## amorphous GaZnO_x (Ga/Zn = 2/1), metal with a share of the trapped electrons at an O vacancy holding one H (charge -1; with two electrons trapped on metals)
r2SCAN results
remark: such values missed their lab check; a learned potential made the glass; some sites include a lasting rearrangement of the glass; most sites are probably less stable than at charge +1
average absolute value of e²qQ/h (C_Q) for ⁷¹Ga at 11 such sites occupied by gallium: 22.9 MHz
magnitude of the weakest ⁷¹Ga NMR quadrupolar coupling C_Q among 11 such Ga sites: 11.5 MHz
max abs(C_Q) of ⁷¹Ga for 11 sites with Ga as that atom: 32.2 MHz
1σ site-to-site scatter of the unsigned ⁷¹Ga quadrupole coupling C_Q (e²qQ/h) for 11 sites where the atom in question is Ga: 6.6 MHz

## WC [P-6m2], one O atom captured by the W monovacancy
r2SCAN results
remark: not checked against measurements
log10 of the vacancy concentration per host atom required to trap 50% of the O at 100 °C: -59.9
log10 of the vacancy concentration per host atom required to trap 50% of the O at 400 °C: -33.9
log10 of the vacancy concentration per host atom required to trap 50% of the O at 800 °C: -21.8

## bare ruthenium(0001), dicarbonyl(cyclopentadienyl)(ethyl)ruthenium adsorbed on a full inhibitor layer of acetic acid (bound by AcOH → C2H3O2* + ½ H2; 7.6 per nm²), surface cell area 1.57 nm²
r²SCAN+rVV10 results
smallest separation between an O atom of the molecule and an H atom of an inhibitor: 2.72 Å
height of the precursor Ru atom above the topmost heavy atom of the undisturbed layer: 3.8 Å
Bader charge of the adsorbate: 0.00 e

## Bi adatom on a freestanding 2H-MoSe2 monolayer
rev-vdW-DF2 results
remark: such values missed their lab check
transition level ε(+1/0) measured from the VBM: 0.27 eV
transition level ε(+1/0) measured down from the CBM: 1.22 eV
position of the +1/0 defect transition level relative to E_vac: -5.26 eV
transition level ε(0/−1) measured from the VBM: 1.63 eV
transition level ε(0/−1) measured down from the CBM: -0.13 eV
position of the 0/-1 defect transition level relative to E_vac: -3.91 eV